CaCuSi [P-6m2, no. 187]
functional: r²SCAN, for the best-conducting or the mean polarisation
threshold energy for interband transitions to give ε″ = 1 (most conductive or averaged polarisation): 0.60 eV
energy ħω_pl of the lowest plasma resonance (highest-conductivity or mean polarisation): 3.26 eV